- the transition state in the aqueous cleavage of the Si-N bond of Si(NH2)2(OH)-NH2 (a cluster model of silicon nitride) by water (helped by NH3), 3 further explicit waters, etchant at 1 mol/L, direct path with no adduct; at this point: Si-O forms, Si-N breaks and H transfer: B3LYP-D4/C-PCM d(Si–N) for the bond to the leaving group 1.932 Å, imaginary frequency magnitude 150 1/cm, silicon–oxygen separation along the forming bond 2.358 Å, attack angle relative to the bond to the leaving group 174 deg
- amorphous In-Ga-Zn oxide (In:Ga:Zn = 2:1:3), O atom (bonded to 2 In and 2 Zn; 3.72 Å from the defect) at interstitial H (charge -1; as H on metal; nearest metals In at 1.8 Å, Ga at 1.9 Å, Zn at 2.5 Å, Zn at 3.2 Å and In at 3.3 Å): LAK on r2SCAN geometries (remark: such values missed their lab check; a learned potential made the glass; usually not the lowest form at this charge; includes a lasting rearrangement of the glass) ¹⁷O quadrupolar coupling constant C_Q -2.56 MHz
- ferroelectric Pca2_1 ZrO₂(111) film sandwiched between Ru(0001) electrodes under short-circuit conditions, 6 cation planes thick, hcp Ru strained to fit the film, abrupt single-domain model, polarization counted from cubic fluorite, with 1 O added for each outermost cation at its top interface, polarized toward the top interface: PBEsol on r2SCAN+rVV10 geometries (remark: not checked against measurements; includes any change in the interface's reconstruction) O insertion energy at the stoichiometric interface (μO from O₂ at 0 K, no correction applied) -2.53 eV per O added
- monoclinic gallium oxide, lithium on the gallium site paired with an oxygen vacancy defect, O site with 3 Ga neighbours at a mean 1.91 Å and Ga site with 6 O neighbours at a mean 2.00 Å, magnetic moment 1 μ_B at q = -1 and 0 μ_B at q = -2, metastable configuration at q = -2: DFT (r2SCAN) (remark: one charge is never the lowest (negative U); the host also self-traps holes; from an extrapolated curve; such barriers missed their lab check, and real ones can be far lower) ΔEb for hole capture, q = -2 (classical, from potential energy curves along the configuration coordinate) 0.24 eV
- heavily magnesium-doped GaSb (F-43m, 1.1×10²¹ dopant atoms/cm³ on 6.25% of the gallium sites), neutral dopant repeated periodically, cell clamped at the dopant-free r2SCAN+rVV10 lattice, SO coupling ignored: LAK on r2SCAN geometries (remark: the same calculation in HSE06 missed its lab check) optical bandgap increase with EF lowered rigidly in the undoped host bands to give the same hole count 0.706 eV, hole optical mass from rigid-band filling of the pure host to the same carrier concentration 0.354 m_0, unscreened Drude plasma frequency of the pure host with equivalent rigid-band hole doping 2.07 eV
- Ga-Zn-O in the amorphous phase (Ga:Zn at. ratio 5:1), Ga atom (bonded to 5 O; 2.77 Å from the defect) at an O vacancy holding two H (charge +2; as one H on metal and a hydroxyl; the missing O was bonded to 3 Ga; nearest metals Ga at 1.8 Å, Ga at 1.8 Å, Ga at 2.5 Å, Ga at 3.3 Å and Ga at 3.4 Å): DFT (r2SCAN) (remark: not checked against measurements; a learned potential made the glass; without the cell's charged background, about 0.2 eV higher per unit of positive charge; with the core hole its sign may differ) initial-state Ga 1s core-level binding energy shift relative to the Ga average in the defect-free film 0.20 eV, Ga 1s binding energy shift without final-state effects, relative to the same atom in the absence of the defect 0.22 eV
- Ga-Zn-O in the amorphous phase (Ga:Zn at. ratio 1:5), O atom (neighbours Zn at 1.84 Å (which has 4 O), Zn at 1.88 Å (4 O), Zn at 1.89 Å (4 O); 3.46 Å from the defect) at an O vacancy holding one H (charge -1; as H on metal; the missing O was bonded to 4 Zn; nearest metals Zn at 1.6 Å, Zn at 1.8 Å, Zn at 2.1 Å, Zn at 2.3 Å and Zn at 3.1 Å): r2SCAN ΔSCF (remark: not checked against measurements; a learned potential made the glass; it may ionize in a larger cell; metals trap two of the electrons, and in HSE06 such forms are almost never as stable as charge +1; without the cell's charged background, about 0.2 eV higher per unit of positive charge) XPS chemical shift ΔEb of the O 1s level relative to its mean in the defect-free film -0.73 eV
- CH₃CH₂OH(ads) → CH₃CH₂O(ads) + H(ads) on Ru(0001) at a PF₃ precoverage of 2.9 nm⁻², cell cross-section 1.02 nm^2: r2SCAN+rVV10//rev-vdW-DF2 (remark: the same calculation in rev-vdW-DF2 missed its lab check on clean surfaces' barriers) transition-state energy relative to the adsorbed reactant 0.91 eV, reverse barrier referenced to the products adsorbed separately 1.55 eV, change in transition-state energy from the clean surface, with both energies relative to the gas -0.03 eV
- hydroxylated α-cristobalite SiO₂(101) (single silanols, 4.9 OH/nm²), band of the O-H stretch of weakly hydrogen-bonded OH bonded to Si and Y (one mode per cell) at the reacting site after the step Y-O-H* + HfCl4 → Y-O-HfCl3* + HCl (earlier: YCp3 binds at O-H and loses Cp as CpH, then H2O replaces the grafted group's Cp with OH, releasing CpH (twice)), supercell cross-section 1.6 nm²: rev-vdW-DF2 (remark: such values missed their lab check in r2SCAN+rVV10; one OH had gained or lost an atom beforehand, which the equation doesn't show; the product may have lower forms) harmonic frequency ω 3474 1/cm
- F-terminated Si(111) with one F per top-layer Si atom, etch step (*Si)3SiF + NF3(g) → (*Si)2SiF2 + *Si(NF2) (NF3 breaking the Si-Si back bond), 1.15 nm^2 surface supercell: r2SCAN+rVV10 (remark: not checked against measurements) ΔE_ads before reaction (negative if bound) -0.19 eV, E_rxn at the lowest-energy site found, separated reactants → product -1.39 eV
- hydroxylated (001) surface of anatase TiO₂ with 4.7 terminal OH groups per nm², C atom (bonded to 2 H and 2 C) of intact adsorbed EtCOOH, at a coverage of 0.78/nm²: r2SCAN on r2SCAN+rVV10 geometries (remark: the real surface's full reconstruction is left out) Bader effective charge of carbon in the ground state 0.01 e, Bader charge on C in the core-hole state, including the charge of the hole -1.07 e, number of electrons gained by the adsorbate on core-hole formation from Bader analysis, which overestimates the charge transfer 0.13
- hydroxyl-covered monoclinic HfO₂(1̄11) with OH densities of 2.3 nm⁻² (terminal) and 2.3 nm⁻² (bridging), surface Hf atom (bonded to 6 O and H, and to C of the adsorbate; 1.8 Å below the adsorbate-free surface's top heavy atom) beside intact adsorbed AlHMe2, at a coverage of 0.76/nm²: PBEsol ΔSCF on r2SCAN+rVV10 geometries (remark: its lab check passed, but had no case like this; a bond of the surface opens; less sure for a transition metal in a compound) Hf 4f7/2 CLS relative to the substrate component 0.08 eV
- antiferrodistortive strontium titanate, nickel on the titanium site, charge -1, spin 1/2, about C1 symmetry, nucleus: O with 1 Ni at 1.90 Å, 1 Ti at 1.99 Å and 4 Sr at 2.65 to 2.77 Å, 1.9 Å from the atom with the most spin: DD-PBE0 on HSE06 geometries (remark: some of the distortion may be the host's own) ¹⁷O isotropic hyperfine coupling constant -10.4 MHz, anisotropic ¹⁷O hyperfine coupling constant b (A∥ = a + 2b) 2.39 MHz, ¹⁷O NQCC -6.24 MHz, local spin population from Voronoi analysis -0.022 electrons
- pristine Re(0001), ordered monolayer of the amine C6H7N (R-NH2 → RNH2*, R = phenyl), packing density 4.36 molecules/nm², 2 per supercell: rev-vdW-DF2 (remark: not checked against measurements; not every molecule is bonded to the surface) reaction energy per molecule relative to the uncoated surface and gas-phase molecules (negative = favorable) -1.12 eV, areal reaction energy ΔE/A (uncoated surface and gas as reference, ΔE < 0 favorable) -4.9 eV/nm²
- TiCl₄* → TiCl₃* + Cl* on Si-terminated C54-TiSi₂(111) with preadsorbed CH₃ at 8.8 nm⁻², cell cross-section 1.36 nm^2: r2SCAN+rVV10//rev-vdW-DF2 (remark: the same calculation in rev-vdW-DF2 missed its lab check on clean surfaces' barriers; the surface itself rearranges; an adsorbed state may be short-lived; may include a further rebuilding of the surface) transition-state energy relative to the adsorbed reactant 1.45 eV
- hydroxylated α-Al₂O₃(0001), with 15.3 bridging OH per nm², reaction O-H* + ZrI4 → O-ZrI3* + HI (first ligand exchange), slab area 1.37 nm² per cell: r2SCAN+rVV10 (remark: not checked against measurements) ΔE_ads of the pre-reaction complex (negative when bound) -2.79 eV, net energy change from isolated reactants to isolated products -1.33 eV, reaction energy from separated reactants to separated products at the most favorable site found -1.99 eV, reaction energy from isolated reactants to adsorbed products (before desorption) -1.79 eV, gaseous product desorption energy 0.46 eV